When C₁₄H₁₃NO₂ (space group P1̄) is calculated with r²SCAN+rVV10, the mean Bader basin volume (C) is 10.2 Å³, the mean Bader basin volume (H) is 6.1 Å³, the mean Bader basin volume (O) is 16.2 Å³ and the mean Bader basin volume (N) is 14.2 Å³.
We ran r²SCAN on NiCo₃La₂ (space group R3̄m) and found that its electrons per atom (filled shells, La 5d) is 2.6, its band centre from the Fermi level (filled shells, La 5d) is -2.71 eV, its electrons per atom (filled shells, La 4f) is 0.3, its band centre from the Fermi level (filled shells, La 4f) is -1.87 eV, its electrons per atom (filled shells, Co 3d) is 7.8 and its band centre from the Fermi level (filled shells, Co 3d) is -2.41 eV.